First-principles data

[r2SCAN+rVV10] K2Au2UTe4 [C2/m, #12]: magnetic moment per atom = 0.00 μ_B/atom
[r2SCAN] Ta6Cr5Mn [Immm, #71]: magnetic moment per atom = 0.33 μ_B/atom
[r2SCAN] Y2Co5Cu5 [Pmmm, #47]: magnetic moment per atom = 0.00 μ_B/atom
[r2SCAN] Tl2CuF4 [I4/mmm, #139]: magnetic moment per atom = 0.00 μ_B/atom
[r2SCAN+U] Ba2LuUO6 [I4/m, #87]: magnetic moment per atom = 0.00 μ_B/atom
[r2SCAN+U] CoPtF6 [P-31c, #163]: magnetic moment per atom = 0.38 μ_B/atom
[r2SCAN+U] Na2MnSi2O6 [Pnnm, #58]: magnetic moment per atom = 0.00 μ_B/atom
[r2SCAN] Rb2Pu3RuO12 [P2, #3]: magnetic moment per atom = 0.56 μ_B/atom